First-principles data

We ran r2SCAN+rVV10 on an isolated slab with 8 metal-atom layers built from bulk P21/c HfO2 in the (011) orientation (at -3% biaxial strain, bare) (remark: not checked against measurements) and found that its specific surface energy (mean of both faces, relative to the equally strained crystal) is 1.99 J/m2, its energy with respect to strain-free monoclinic bulk (P21/c) is 612.9 meV per cation, its E_rel of the parent bulk at equal strain (ref. unstrained bulk m-phase, P21/c) is 69.7 meV per cation and its abs(E_vac(top face) − E_vac(bottom face)) is 0.00 eV.